formula & system & theory & remark & quadrupole coupling C_Q of ¹⁷O [MHz] & field-gradient asymmetry η \\
\hline
gallium zinc oxide (amorphous, 2 Ga per 1 Zn) & O atom (bonded to 2 Ga and 1 Zn; 2.53 Å from the defect) at interstitial H (charge -1; as a hydroxyl; nearest metals Ga at 2.4 Å, Zn at 2.4 Å, Zn at 2.5 Å, Ga at 3.0 Å and Ga at 3.4 Å) & DFT (r2SCAN) & such values missed their lab check; a learned potential made the glass; metals trap two of the electrons; includes a lasting rearrangement of the glass & 3.22 & 0.37 \\
indium gallium oxide (amorphous, 2 In per 1 Ga) & O atom (bonded to 3 In and 1 Ga; 2.99 Å from the defect) at an O vacancy holding one H (charge +1; as H on metal; the missing O was bonded to 2 In and 2 Ga; nearest metals Ga at 1.8 Å, In at 2.2 Å, Ga at 2.3 Å, In at 2.4 Å and Ga at 3.4 Å) & DFT (r2SCAN) & such values missed their lab check; a learned potential made the glass; the structure isn't a minimum in HSE06; the sign means little, as η is near 1 & -3.22 & 0.97 \\
amorphous In-Ga-Zn oxide (In:Ga:Zn = 2:1:3) & O atom (bonded to 2 In and 2 Zn; 3.68 Å from the defect) at an O vacancy holding one H (charge -1; as H on metal; the missing O was bonded to 2 In and 2 Zn; nearest metals Zn at 1.7 Å, In at 1.8 Å, Zn at 2.0 Å, In at 2.4 Å and In at 3.5 Å) & DFT (r2SCAN) & such values missed their lab check; a learned potential made the glass; it may ionize in a larger cell; metals trap two of the electrons, and in HSE06 such forms are almost never as stable as charge +1 & -2.05 & 0.70 \\
InGaZnO4 (amorphous, low density, 5.53 g/cm³) & O atom (bonded to 1 In, 1 Ga and 1 Zn; 3.18 Å from the defect) at an O vacancy holding two H (charge 0; as two H on metals; the missing O was bonded to 3 In and 1 Ga; nearest metals Ga at 1.9 Å, In at 2.3 Å, In at 2.4 Å, In at 2.8 Å and Zn at 3.3 Å) & DFT (r2SCAN) & such values missed their lab check; a learned potential made the glass; includes a lasting rearrangement of the glass & 4.11 & 0.58 \\